Calculated properties

Al4MgAs4Te in P21; a search for surface states (r²SCAN) (remark: may differ on a face or cut of like energy); theoretical part of the energy gap Eg taken up by surface states: 0.30 eV; theoretical intrusion of filled surface bands into the bulk gap: 0.00 eV; theoretical band gap narrowing due to unoccupied surface states: 0.30 eV
InMg4PTe4 in Cmc21, face: (1 1 0); a search for surface states (r²SCAN); theoretical part of the energy gap Eg taken up by surface states: 0.00 eV; theoretical intrusion of filled surface bands into the bulk gap: 0.00 eV; theoretical band gap narrowing due to unoccupied surface states: 0.00 eV
CuAlTe2 in I-42d; a search for surface states (r²SCAN) (remark: may differ on a face or cut of like energy); theoretical part of the energy gap Eg taken up by surface states: 0.51 eV; theoretical intrusion of filled surface bands into the bulk gap: 0.00 eV; theoretical band gap narrowing due to unoccupied surface states: 0.51 eV
MgCu2Sr4Te2Se2F4 in P-4m2; a search for surface states (r²SCAN) (remark: may differ on a face or cut of like energy); theoretical part of the energy gap Eg taken up by surface states: 0.08 eV; theoretical intrusion of filled surface bands into the bulk gap: 0.00 eV; theoretical band gap narrowing due to unoccupied surface states: 0.08 eV
calcite-type indium borate, face: (1 0 4), atoms: as cut; a search for surface states (r²SCAN); theoretical part of the energy gap Eg taken up by surface states: 1.02 eV; theoretical intrusion of filled surface bands into the bulk gap: 0.46 eV; theoretical band gap narrowing due to unoccupied surface states: 0.55 eV
ZnBe2S3 in Imm2; a search for surface states (r²SCAN+rVV10) (remark: may differ on a face or cut of like energy); theoretical part of the energy gap Eg taken up by surface states: 0.22 eV; theoretical intrusion of filled surface bands into the bulk gap: 0.00 eV; theoretical band gap narrowing due to unoccupied surface states: 0.22 eV
Be2ZnCdTe4 in Pc; a search for surface states (r²SCAN+rVV10) (remark: may differ on a face or cut of like energy); theoretical part of the energy gap Eg taken up by surface states: 0.03 eV; theoretical intrusion of filled surface bands into the bulk gap: 0.00 eV; theoretical band gap narrowing due to unoccupied surface states: 0.03 eV
Tl3AsS3 in R3m; a search for surface states (r²SCAN+rVV10); theoretical part of the energy gap Eg taken up by surface states: 0.00 eV; theoretical intrusion of filled surface bands into the bulk gap: 0.00 eV; theoretical band gap narrowing due to unoccupied surface states: 0.00 eV
Be2GeSi7O18 in P1; a search for surface states (r²SCAN); theoretical part of the energy gap Eg taken up by surface states: 0.66 eV; theoretical intrusion of filled surface bands into the bulk gap: 0.26 eV; theoretical band gap narrowing due to unoccupied surface states: 0.40 eV
cadmium perrhenate in Pa-3; a search for surface states (r²SCAN); theoretical part of the energy gap Eg taken up by surface states: 0.69 eV; theoretical intrusion of filled surface bands into the bulk gap: 0.62 eV; theoretical band gap narrowing due to unoccupied surface states: 0.07 eV
ZnMgSi2As4 in I-4; a search for surface states (r²SCAN+rVV10) (remark: may differ on a face or cut of like energy); theoretical part of the energy gap Eg taken up by surface states: 0.59 eV; theoretical intrusion of filled surface bands into the bulk gap: 0.00 eV; theoretical band gap narrowing due to unoccupied surface states: 0.59 eV
zinc diphosphide in Pna21; a search for surface states (r²SCAN); theoretical part of the energy gap Eg taken up by surface states: 0.00 eV; theoretical intrusion of filled surface bands into the bulk gap: 0.00 eV; theoretical band gap narrowing due to unoccupied surface states: 0.00 eV
tellurium trioxide in R-3c; a search for surface states (r²SCAN+rVV10) (remark: may differ on a face or cut of like energy); theoretical part of the energy gap Eg taken up by surface states: 1.33 eV; theoretical intrusion of filled surface bands into the bulk gap: 1.33 eV; theoretical band gap narrowing due to unoccupied surface states: 0.00 eV
LaAgO2 in R-3m; a search for surface states (r²SCAN); theoretical part of the energy gap Eg taken up by surface states: 0.38 eV; theoretical intrusion of filled surface bands into the bulk gap: 0.38 eV; theoretical band gap narrowing due to unoccupied surface states: 0.00 eV
Ga3PSe3 in C2221; a search for surface states (r²SCAN+rVV10); theoretical part of the energy gap Eg taken up by surface states: 0.01 eV; theoretical intrusion of filled surface bands into the bulk gap: 0.00 eV; theoretical band gap narrowing due to unoccupied surface states: 0.01 eV
SbO(AsO4) in P212121, face: (1 1 0); a search for surface states (r²SCAN); theoretical part of the energy gap Eg taken up by surface states: 2.82 eV
Al10Ga2BeZn5O24 in C2; a search for surface states (r²SCAN); theoretical part of the energy gap Eg taken up by surface states: 0.65 eV; theoretical intrusion of filled surface bands into the bulk gap: 0.46 eV; theoretical band gap narrowing due to unoccupied surface states: 0.19 eV
β-NaFeO2-type magnesium silicon nitride; a search for surface states (r²SCAN) (remark: may differ on a face or cut of like energy); theoretical part of the energy gap Eg taken up by surface states: 2.05 eV; theoretical intrusion of filled surface bands into the bulk gap: 0.76 eV; theoretical band gap narrowing due to unoccupied surface states: 1.28 eV
Al2ZnP4H4 in I-4; a search for surface states (r²SCAN) (remark: a learned potential puts a cut that couldn't be used 0.06 J/m² lower); theoretical part of the energy gap Eg taken up by surface states: 0.47 eV; theoretical intrusion of filled surface bands into the bulk gap: 0.47 eV; theoretical band gap narrowing due to unoccupied surface states: 0.00 eV
triclinic magnesium pyroborate; a search for surface states (r²SCAN); theoretical part of the energy gap Eg taken up by surface states: 1.03 eV; theoretical intrusion of filled surface bands into the bulk gap: 0.68 eV; theoretical band gap narrowing due to unoccupied surface states: 0.35 eV
Al2Te3 in Cmc21; a search for surface states (r²SCAN); theoretical part of the energy gap Eg taken up by surface states: 0.63 eV; theoretical intrusion of filled surface bands into the bulk gap: 0.63 eV; theoretical band gap narrowing due to unoccupied surface states: 0.00 eV
tin(IV) sulfate in P21/c; a search for surface states (r²SCAN) (remark: may differ on a face or cut of like energy); theoretical part of the energy gap Eg taken up by surface states: 2.11 eV; theoretical intrusion of filled surface bands into the bulk gap: 1.52 eV; theoretical band gap narrowing due to unoccupied surface states: 0.58 eV
Nd3AsSe3 in P213, face: (1 0 0), atoms: as cut; a search for surface states (r²SCAN+rVV10) (remark: 4f levels left out); theoretical part of the energy gap Eg taken up by surface states: 0.53 eV; theoretical intrusion of filled surface bands into the bulk gap: 0.33 eV; theoretical band gap narrowing due to unoccupied surface states: 0.20 eV
PoO4Te in Pca21; a search for surface states (r²SCAN+rVV10) (remark: may differ on a face or cut of like energy; a learned potential puts a cut that couldn't be used 0.27 J/m² lower); theoretical part of the energy gap Eg taken up by surface states: 0.08 eV; theoretical intrusion of filled surface bands into the bulk gap: 0.08 eV; theoretical band gap narrowing due to unoccupied surface states: 0.00 eV